Formula  Space group  Case  Functional  Remark  Change in the work function from the clean surface's [eV]
Ir  Fm-3m  solute Si on the (111) surface, unreconstructed, with the B step (close-packed, with a triangular microfacet), on the vicinal (332) surface with terraces 12.5 Å wide, one Si per 8.1 Å of step, with Si in place of a step-edge Ir atom  DFT-PBEsol  converged only to about 0.04 eV  -0.04